First-principles data

Within HSE06, Ag in an interstitial position in β-SiC (remark: this charge state isn't settled) is found to have a shortest Ag–C bond length, q = +2 of 1.98 Å.

Within HSE06, Ag in an interstitial position in diamond (C) is found to have a shortest Ag–C bond length, q = +1 of 1.76 Å, a shortest Ag–C bond length, q = 0 of 1.81 Å and a shortest Ag–C bond length, q = -1 of 1.80 Å.